the gas-phase ligand exchange Mo(CH2CHCH2)Cp(CO)2 + TiCl4 → MoCpCl(CO)2 + Ti(CH2CHCH2)Cl3; r2SCAN-D4//ωB97X-D3(BJ) (remark: not checked against measurements); transition-state enthalpy at 298 K (relative to the separated reactants, singlet path, step 1 of 2) 131.8 kJ/mol
the gas-phase reaction CoCp(CO)2 + SiF(OSiH3)3 → CoF(CO)2 + Si(OSiH3)3(cyclo[CHCHCHCHCH]), second reactant: a molecular model of a fluoride; surface modeled: silica; r2SCAN-D4//ωB97X-D3(BJ) (remark: not checked against measurements; another of the model's groups binds in the highest saddle, which may lie too low); transition-state enthalpy at 298 K (relative to the separated reactants, singlet path, step 2 of 2) 195.0 kJ/mol
gas-phase ligand exchange Sc(MeCp)3 + AlCl3 → Sc(MeCp)2Cl + Al(MeCp)Cl2; PW6B95-D3(BJ)//ωB97X-D3(BJ) (remark: not checked against measurements); transition-state enthalpy at 298 K (relative to the separated reactants, singlet path, step 1 of 2) -77.1 kJ/mol
the gas-phase protolysis SiH(N(CH3)2)3 + HBr → SiHBr(N(CH3)2)2 + HN(CH3)2; r2SCAN-D4//ωB97X-D3(BJ) (remark: the same calculation in ωB97M-V missed its lab check on activation energies); transition-state enthalpy at 298 K (relative to the separated reactants, singlet path, step 2 of 2) -22.6 kJ/mol
gas-phase ligand exchange between AlH(CH3)2 and TiCl4 to form AlH(CH3)Cl and Ti(CH3)Cl3; PW6B95-D3(BJ)//ωB97X-D3(BJ) (remark: not checked against measurements; DFT didn't confirm the whole path; the saddle lies below the separated products; a lower saddle may exist; part of the path wasn't followed, so the barrier may be higher); transition-state enthalpy at 298 K (relative to the separated reactants, singlet path) -20.4 kJ/mol
gas-phase ligand exchange between ZrF4 and SiH2Cl2 to form ZrHF3 and SiHCl2F; r2SCAN-D4//ωB97X-D3(BJ) (remark: not checked against measurements); transition-state enthalpy at 298 K (relative to the separated reactants, singlet path, step 1 of 2) 62.8 kJ/mol
gas-phase ligand exchange between Rh(CH2CHCH2)(CO)2 and GeH4 to form RhH(CO)2 and GeH3CH2CHCH2; r2SCAN-D4//ωB97X-D3(BJ) (remark: not checked against measurements); transition-state enthalpy at 298 K (relative to the separated reactants, singlet path, step 1 of 2) 1.3 kJ/mol
gas-phase ligand exchange between Ti(CH3)2Cl2 and Al(CH3)3 to form Ti(CH3)3Cl and Al(CH3)2Cl; PBE0-D3(BJ)//ωB97X-D3(BJ) (remark: not checked against measurements; a lower saddle may exist); transition-state enthalpy at 298 K (relative to the separated reactants, singlet path, step 1 of 2) -28.9 kJ/mol
the gas-phase ligand exchange NbI5 + TiCl4 → NbClI4 + TiCl3I; PW6B95-D3(BJ)//ωB97X-D3(BJ) (remark: not checked against measurements); transition-state enthalpy at 298 K (relative to the separated reactants, singlet path, step 1 of 2) -29.0 kJ/mol
gas-phase metathesis reaction Mo(N(CH3)2)4 + Si2H6 ⟶ MoH(N(CH3)2)3 + CH3N(CH3)SiH2SiH3; PBE0-D3(BJ)//ωB97X-D3(BJ) (ωB97X-V for some structures) (remark: not checked against measurements); transition-state enthalpy at 298 K (relative to the separated reactants, triplet path, step 2 of 2) 31.2 kJ/mol
gas-phase ligand exchange between ReF6 and AlH(CH3)2 to form ReHF5 and Al(CH3)2F; ωB97M-V//ωB97X-D3(BJ) (remark: not checked against measurements; strong spin-orbit coupling is left out); transition-state enthalpy at 298 K (relative to the separated reactants, doublet path, step 2 of 2) -134.6 kJ/mol
gas-phase protolysis Ru(CH2CHCH2)2(cod) + HI → Ru(CH2CHCH2)(cod)I + CH3CHCH2, cod: 1,5-cyclooctadiene; ωB97M-V//ωB97X-D3(BJ) (remark: this method missed its lab check on activation energies); transition-state enthalpy at 298 K (relative to the separated reactants, singlet path, step 1 of 2) 41.1 kJ/mol
the gas-phase ligand exchange Ni(Me-amd)2 + SiH2Cl2 → Ni(Me-amd)Cl + SiH2ClN(C(CH3)(NCH3))(CH3), Me-amd: N,N'-dimethylacetamidinate; ωB97M-V//ωB97X-D3(BJ) (remark: not checked against measurements); transition-state enthalpy at 298 K (relative to the separated reactants, triplet path, step 2 of 2) -18.9 kJ/mol
the gas-phase ligand exchange W(CH3)3Br2 + Al(CH3)3 → W(CH3)4Br + Al(CH3)2Br; ωB97M-V//ωB97X-D3(BJ) (remark: not checked against measurements; strong spin-orbit coupling is left out); transition-state enthalpy at 298 K (relative to the separated reactants, doublet path, step 1 of 2) -13.3 kJ/mol
gas-phase oxygen transfer Cu(hfac) + N2O → CuO(hfac) + N2, hfac: hexafluoroacetylacetonate; PW6B95-D3(BJ)//ωB97X-D3(BJ) (remark: the same calculation in ωB97M-V missed its lab check on activation energies; DFT didn't confirm the whole path; a far lower saddle may exist); transition-state enthalpy at 298 K (relative to the separated reactants, triplet path, step 2 of 2) 112.1 kJ/mol
the gas-phase ligand exchange TiF4 + TiCl4 → TiClF3 + TiCl3F; PBE0-D3(BJ)//ωB97X-D3(BJ) (remark: not checked against measurements; DFT didn't confirm the whole path); transition-state enthalpy at 298 K (relative to the separated reactants, singlet path, step 1 of 2) -7.1 kJ/mol
the gas-phase ligand exchange Hf(C2H5)Cl3 + Zn(C2H5)2 → Hf(C2H5)2Cl2 + Zn(C2H5)Cl; PW6B95-D3(BJ)//ωB97X-D3(BJ) (remark: not checked against measurements; the saddle lies below the separated products; a lower saddle may exist; part of the path wasn't followed, so the barrier may be higher); transition-state enthalpy at 298 K (relative to the separated reactants, singlet path) -10.1 kJ/mol
gas-phase reaction between Pt(acac)2 and SiCl4 that forms Pt(acac)Cl and SiCl3OC(CH3)(CHC(CH3)(O)), acac: acetylacetonate; r2SCAN-D4//ωB97X-D3(BJ) (remark: not checked against measurements); transition-state enthalpy at 298 K (relative to the separated reactants, singlet path, step 1 of 2) 125.3 kJ/mol
the gas-phase ligand exchange Rh(C2H4)2(acac) + GeH4 → RhH(C2H4)2 + GeH3OC(CH3)(CHC(CH3)(O)), acac: acetylacetonate; PBE0-D3(BJ)//ωB97X-D3(BJ) (remark: not checked against measurements; a far lower saddle may exist); transition-state enthalpy at 298 K (relative to the separated reactants, singlet path, step 2 of 2) 131.1 kJ/mol
gas-phase proton-transfer reaction Ta(OH)3I2 + H2O → Ta(OH)4I + HI; CCSD(T)//ωB97X-D3(BJ) (remark: the same calculation in ωB97M-V missed its lab check on activation energies; its basis overbinds saddles with such heavy atoms, so the barrier is probably too low); transition-state enthalpy at 298 K (relative to the separated reactants, singlet path, step 2 of 2) -16.7 kJ/mol
the gas-phase protolysis Rh(NH2)2Cl + NH3 → Rh(NH2)3 + HCl; PW6B95-D3(BJ)//ωB97X-D3(BJ) (remark: the same calculation in ωB97M-V missed its lab check on activation energies; DFT didn't confirm the whole path; the saddle lies below the separated products; part of the path wasn't followed, so the barrier may be higher); transition-state enthalpy at 298 K (relative to the separated reactants, singlet path) 49.2 kJ/mol
gas-phase protolysis Pt(MeCp)(CH3)2Cl + HCl → Pt(MeCp)(CH3)Cl2 + CH4; r2SCAN-D4//ωB97X-D3(BJ) (remark: the same calculation in ωB97M-V missed its lab check on activation energies); transition-state enthalpy at 298 K (relative to the separated reactants, singlet path, step 2 of 2) 112.7 kJ/mol
gas-phase reaction Al(CH3)3 + Si(OH)3(Si(OH)3) → Al(Si(OH)3)(CH3)2 + Si(OH)3(CH3), second reactant: a molecular model of an oxygen vacancy, which is an Si-Si bond; surface modeled: silica; ωB97M-V//ωB97X-D3(BJ) (remark: not checked against measurements; another of the model's groups binds in the highest saddle, which may lie too low); transition-state enthalpy at 298 K (relative to the separated reactants, singlet path, step 2 of 2) -41.7 kJ/mol
gas-phase abstraction Ir(acac)(CO)2 + O → Ir(CH3C(O)CHC(CH2)O)(CO)2 + OH, acac: acetylacetonate; PW6B95-D3(BJ)//ωB97X-D3(BJ) (remark: the same calculation in ωB97M-V missed its lab check on activation energies); transition-state enthalpy at 298 K (relative to the separated reactants, triplet path, step 2 of 2) 8.4 kJ/mol